Computed values

Crystal & Case & Functional & Remark & Average bond length d_av of Al [Å] & Shortest Al–X bond (X = any bonded atom) [Å] & Effective number of neighbours coordinating aluminum & Largest aluminum shift from the ideal position [Å] & Average bond length d_av of Ti [Å] & Shortest Ti–X bond (X = any bonded atom) [Å] \\
\hline
rutile TiO2 with 2 Al for Ti and 1 O vacancy in 16 formula units & lowest arrangement found, (110) film at 0% biaxial strain, space group Fmm2 & r²SCAN+rVV10 & not checked against measurements; for one orientation of the dopants & 1.901 & 1.865 & 5.9 & 0.07 & 1.936 & 1.752 \\
rutile TiO2 with 2 Al for Ti and 1 O vacancy in 8 formula units & lowest arrangement found, (110) film at -1% biaxial strain, space group Cm & r²SCAN+rVV10 & not checked against measurements & 1.864 & 1.778 & 5.5 & 0.28 & 1.916 & 1.743 \\